First-principles data

## Al(ads) on W(110)
rev-vdW-DF2 results
nearest-neighbour Al_ads–W_surf distance: 2.58 Å